Computed values

crystal; symmetry; system; method; remark; result
(10-10)-oriented trigonal ZnCd5Se6 surface; P31m; 19.1 Å thick layer; EV93; -; valence band maximum below the vacuum level 5.37 eV
rhombohedral MoW7; R-3m; -; DFT (PBEsol); -; DOS near EF (about ±0.4 eV) 0.558 states/eV per atom
tetragonal Nb7Ta; I4/mmm; neutral nitrogen interstitial, 32-atom cell, Ta-rich growth conditions; HSE06 hybrid DFT; doubtful: it includes the strain energy of another functional's geometry; E_f -2.94 eV
rhombohedral Fe2BaP2O8; R-3; tin-for-phosphorus substitution, x_Sn = 25%; r2SCAN meta-GGA; doubtful: the run may have ended in a false, metastable or unconverged electronic or spin state; calculated occupied-unoccupied gap 0.000 eV